Calculated properties

According to r2SCAN, Ca2Pt2Ag (space group C2/c) has a unscreened plasma energy of free electrons of 3.67 eV, a least unscreened plasma energy over polarisations of 3.02 eV, a lowest plasmon of 8.47 eV, a sunlight absorbed by an opaque piece of 48 %, a daylight through a 10 nm film of 33 % and a width of hyperbolic range of 0.00 eV.